Computed values

When δ-titanium(III) nitride (biaxially strained by +1.5% in the (001) plane) is calculated with DFT-PBEsol, the product of resistivity and electron mean free path in the ab plane is 6.120 10⁻¹⁶ Ω m², the ρ0λ along c is 5.928 10⁻¹⁶ Ω m², the E_strained − E_unstrained is 9.160 meV per atom and the direction-averaged in-plane stress σip (positive for tension) is 10.01 GPa.
We ran DFT-PBEsol on AlCaLa₂ (space group P4mm) and found that its product of resistivity and electron mean free path in the ab plane is 14.91 10⁻¹⁶ Ω m², its ρ0λ along c is 24.50 10⁻¹⁶ Ω m², its Poisson's ratio from the Hill-averaged bulk and shear moduli is 0.252, its longitudinal sound velocity vl (polycrystalline) is 3.352 km/s, its vt (polycrystal) is 1.931 km/s and its Debye temperature (elastic) is 203.7 K.